PBEsol on r²SCAN geometries predicts that Co impurity in ZrSi2 [Cmcm] (chemical potentials bounded by the elemental phases or spontaneous vacancy formation, competing compounds not considered) (remark: the same calculation in r2SCAN missed its lab check) has an equilibrium activation energy of diffusion by Zr vacancies, from its most stable site (Zr-rich) of 11.01 eV, an equilibrium activation energy of diffusion by Si vacancies, from its most stable site (Zr-rich) of 2.38 eV, an equilibrium activation energy of diffusion by Zr vacancies, from its most stable site (Si-rich) of 6.46 eV and an equilibrium activation energy of diffusion by Si vacancies, from its most stable site (Si-rich) of 4.66 eV.
r2SCAN predicts that dissolved Sb in ZrN [Fm-3m] (rich limits set by the pure elements or spontaneous vacancies, ignoring other compounds) (remark: this method missed its lab check) has an equilibrium activation energy of diffusion by Zr vacancies, from its most stable site (Zr-rich) of 6.53 eV, an equilibrium activation energy of diffusion by N vacancies, from its most stable site (Zr-rich) of 2.91 eV, an equilibrium activation energy of diffusion by Zr vacancies, from its most stable site (N-rich) of 3.43 eV and an equilibrium activation energy of diffusion by N vacancies, from its most stable site (N-rich) of 8.68 eV.
PBEsol on r²SCAN geometries gives Re impurity in ZrB2 [P6/mmm] (chemical potentials bounded by the elemental phases or spontaneous vacancy formation, competing compounds not considered) (remark: the same calculation in r2SCAN missed its lab check; may not be converged with the cell's size; this route is in doubt) an equilibrium activation energy of diffusion by Zr vacancies, from its most stable site (Zr-rich) of 11.10 eV and an equilibrium activation energy of diffusion by Zr vacancies, from its most stable site (B-rich) of 7.86 eV.